crystal; symmetry; system; method; surface energy σ [J/m2]
PtAuZnGa3; P4/nmm; (203) surface; DFT-r2SCAN; 0.89